First-principles data

Compound, System, Theory, Remark, Result
the reaction Ir(CH2CHCHCH2)* → Ir* + CH2CHCHCH2* on Ir(211), -, harmonic transition-state theory on r²SCAN+rVV10//rev-vdW-DF2, "the same calculation in rev-vdW-DF2 missed its lab check on barriers; the barrier may be too low, as DFT didn't follow the whole path; the saddle is mainly another motion than the bond's breaking", "log10 k_f(200 °C) in s⁻¹ 2.0; log10 k_f(300 °C) in s⁻¹ 3.8; log10 k_f(400 °C) in s⁻¹ 5.1; log10(k_rev/s⁻¹) at 300 °C, per site at unit coverages 3.7"
reaction Ru(dmbd)(CO)3* + O* → Ru(CH3C(CH2)C(CH2)CH2)(CO)3* + OH* on Ru(10-15), "dmbd: 2,3-dimethylbutadiene", harmonic transition-state theory on rev-vdW-DF2, "this method missed its lab check on barriers; the barrier may be too low, as DFT didn't follow the whole path; a much lower path may exist", "log10 of the forward rate constant in site⁻¹ s⁻¹ at 200 °C and unit coverages -10.4; log10 of the forward rate constant in site⁻¹ s⁻¹ at 300 °C and unit coverages -6.3; log10 of the forward rate constant in site⁻¹ s⁻¹ at 400 °C and unit coverages -3.4; log10(k_rev/s⁻¹) at 300 °C, per site at unit coverages -13.2"
reaction Si(CH3)2(N(CH3)2)* → Si(CH3)(N(CH3)2)* + CH3* on Mo(110), -, harmonic transition-state theory on optB88-vdW//rev-vdW-DF2, the same calculation in rev-vdW-DF2 missed its lab check on barriers, "log10 k_f(200 °C) in s⁻¹ 6.8; log10 k_f(300 °C) in s⁻¹ 7.9; log10 k_f(400 °C) in s⁻¹ 8.7; log10(k_rev/s⁻¹) at 300 °C, per site at unit coverages 3.9"
dissociation of adsorbed SiH(CH3)2 into adsorbed Si(CH3)2 and H on W(110), -, harmonic transition-state theory on RPBE//rev-vdW-DF2, -, "log10 k_f(200 °C) in s⁻¹ 11.9; log10 k_f(300 °C) in s⁻¹ 12.1; log10 k_f(400 °C) in s⁻¹ 12.3; log10(k_rev/s⁻¹) at 300 °C, per site at unit coverages 10.2"